{"formula": "4H-SiC", "case": "Rh substituting for Si (Rh_Si), 4H phase, 1×10²⁰ cm⁻³ defects on Si h sites, charge state +1, without free-carrier scattering", "xc": "r2SCAN + T-matrix and Boltzmann transport", "remark": "this method missed its lab check on dopants that give free carriers; the defect's scattering is probably a little low", "lattice thermal conductivity perpendicular to the c axis at room temperature [W/mK]": 180, "lattice contribution to the thermal conductivity in the c direction at room temperature [W/mK]": 157}
{"formula": "rhombohedral Ga1 In1 O4 Zn1", "sg": "R3m", "case": "Mg substituting for Zn (Mg_Zn), ordered cell, neutral defect density 1e20 cm⁻³", "xc": "PBEsol (partly with r2SCAN force constants) + T-matrix and Boltzmann transport", "remark": "the same calculation in r2SCAN missed its lab check; the real, disordered material conducts heat much less well", "lattice thermal conductivity perpendicular to the c axis at room temperature [W/mK]": 23.9, "lattice contribution to the thermal conductivity in the c direction at room temperature [W/mK]": 18.1}
{"formula": "diamond (C)", "case": "W on a lattice site (W_C), q = +1, S = 1/2, n_def = 1 × 10²⁰ cm⁻³, no scattering by free electrons or holes", "xc": "r2SCAN + T-matrix and Boltzmann transport", "remark": "this method missed its lab check on dopants that give free carriers; leaves out scattering by the defect's spin or reorientation; rough, as its electronic state depends on the k-points; the force constants are rough", "lattice thermal conductivity κL at room temperature in the mass-only approximation for defect scattering [W/mK]": 494, "lattice thermal conductivity κL at room temperature including only the force-constant perturbation of the defect [W/mK]": 447}
{"formula": "α-Ga2O3", "case": "H substituting for O (H_O), 1E20 defects/cc, defect charge +1, free-carrier scattering off", "xc": "r2SCAN + T-matrix and Boltzmann transport", "remark": "this method missed its lab check on dopants that give free carriers; the defect's scattering is probably a little low", "lattice thermal conductivity perpendicular to the c axis at room temperature [W/mK]": 15.0, "lattice contribution to the thermal conductivity in the c direction at room temperature [W/mK]": 15.9}
{"formula": "zinc-blende GeSi", "case": "P substituting for Si (P_Si), ordered host, 1×10²⁰ defects per cm³ in charge state +1, excluding free-carrier scattering", "xc": "PBEsol (partly with r2SCAN force constants) + T-matrix and Boltzmann transport", "remark": "the same calculation in r2SCAN missed its lab check on dopants that give free carriers; the real, disordered material conducts heat much less well", "phonon thermal conductivity at room temperature with mean free paths limited to 20 nm by boundary scattering [W/mK]": 9.17, "phonon thermal conductivity at room temperature with mean free paths limited to 100 nm by boundary scattering [W/mK]": 23.8, "phonon thermal conductivity at room temperature with mean free paths limited to 1000 nm by boundary scattering [W/mK]": 54.7}
{"formula": "beta-Si3N4", "sg": "P63/m", "case": "Fe on Si's site, charge -2, 4 unpaired electrons, no free-carrier scattering, 1e20 defects/cm³", "xc": "HSE06 (partly with r2SCAN force constants) + T-matrix and Boltzmann transport", "remark": "the same calculation in r2SCAN missed its lab check on dopants that give free carriers; the defect's scattering is probably a little low; leaves out scattering by the defect's spin or reorientation; may not be converged in the phonon mesh; this method makes the pure crystal's conductivity far too high", "lattice thermal conductivity perpendicular to the c axis at room temperature [W/mK]": 57.5, "lattice contribution to the thermal conductivity in the c direction at room temperature [W/mK]": 99.4}
{"formula": "As1 Ga1", "case": "Se substituting for As (Se_As), 1E20 defects/cc, defect charge +1, free-carrier scattering off", "xc": "r2SCAN + T-matrix and Boltzmann transport", "remark": "this method missed its lab check on dopants that give free carriers", "lattice thermal conductivity κL at room temperature in the mass-only approximation for defect scattering [W/mK]": 42.5}
{"formula": "Al1 N1", "case": "Na interstitial defect (Na_i), charge state +1, free-carrier scattering neglected, directionally averaged", "xc": "r2SCAN + T-matrix and Boltzmann transport", "remark": "this method missed its lab check on dopants that give free carriers; the defect's scattering is probably a little low", "phononic thermal conductivity at room temperature with 1 × 10¹⁷ defects per cubic centimeter [W/mK]": 344, "300 K lattice thermal conductivity at a defect density of 1E18 cm-3 [W/mK]": 341, "κL at room temperature with 1 × 10¹⁹ defects/cm³ [W/mK]": 317, "lattice thermal conductivity κL (300 K, 1e20 defects/cm³) [W/mK]": 215, "phononic thermal conductivity at room temperature with 1 × 10²¹ defects per cubic centimetre [W/mK]": 92.2}
{"formula": "Mg1 O1", "case": "Sn substituting for Mg (Sn_Mg), charge state 0, 1×10²⁰ defects per cm³", "xc": "PBEsol (partly with r2SCAN force constants) + T-matrix and Boltzmann transport", "remark": "the same calculation in r2SCAN missed its lab check", "phonon thermal conductivity at room temperature with mean free paths limited to 20 nm by boundary scattering [W/mK]": 15.7, "phonon thermal conductivity at room temperature with mean free paths limited to 100 nm by boundary scattering [W/mK]": 23.1, "phonon thermal conductivity at room temperature with mean free paths limited to 1000 nm by boundary scattering [W/mK]": 29.5}
{"formula": "Ga1 N1", "case": "Ge substituting for Ga (Ge_Ga), charge state +1, free-carrier scattering neglected, directionally averaged", "xc": "HSE06 (partly with r2SCAN force constants) + T-matrix and Boltzmann transport", "remark": "the same calculation in r2SCAN missed its lab check on dopants that give free carriers; the defect's scattering is probably a little low", "phononic thermal conductivity at room temperature with 1 × 10¹⁷ defects per cubic centimeter [W/mK]": 239, "300 K lattice thermal conductivity at a defect density of 1E18 cm-3 [W/mK]": 238, "κL at room temperature with 1 × 10¹⁹ defects/cm³ [W/mK]": 235, "lattice thermal conductivity κL (300 K, 1e20 defects/cm³) [W/mK]": 212, "phononic thermal conductivity at room temperature with 1 × 10²¹ defects per cubic centimetre [W/mK]": 145}
{"formula": "wurtzite ZnO", "sg": "P63mc", "case": "Sc on Zn's site, charge +1, no free-carrier scattering, 1e20 defects/cm³, averaged over directions", "xc": "PBEsol (partly with r2SCAN force constants) + T-matrix and Boltzmann transport", "remark": "the same calculation in r2SCAN missed its lab check on dopants that give free carriers", "lattice thermal conductivity κL at room temperature in the mass-only approximation for defect scattering [W/mK]": 45.1}
{"formula": "alpha-Al2O3", "sg": "R-3c", "case": "Ba on Al's site, charge -1, Ba relaxed off the site, no free-carrier scattering, 1e20 defects/cm³, averaged over directions", "xc": "HSE06 (partly with r2SCAN force constants) + T-matrix and Boltzmann transport", "remark": "the same calculation in r2SCAN missed its lab check on dopants that give free carriers; the defect's scattering is probably a little low", "lattice thermal conductivity κL at room temperature including only the force-constant perturbation of the defect [W/mK]": 30.3}
{"formula": "Ge", "case": "O on a lattice site (O_Ge), defect charge -1, 1 unpaired spin, O shifted off its lattice site, akin to an interstitial-vacancy complex, no phonon scattering by electrons or holes", "xc": "HSE06 (partly with r2SCAN force constants) + T-matrix and Boltzmann transport", "remark": "the same calculation in r2SCAN missed its lab check on dopants that give free carriers; leaves out scattering by the defect's spin or reorientation; from a small supercell, whose images affect the defect strongly; rough, as an atom is too loosely held to be harmonic", "phononic thermal conductivity at room temperature with 1 × 10¹⁷ defects per cubic centimeter [W/mK]": 66.2, "300 K lattice thermal conductivity at a defect density of 1E18 cm-3 [W/mK]": 64.2, "κL at room temperature with 1 × 10¹⁹ defects/cm³ [W/mK]": 52.1, "lattice thermal conductivity κL (300 K, 1e20 defects/cm³) [W/mK]": 26.3}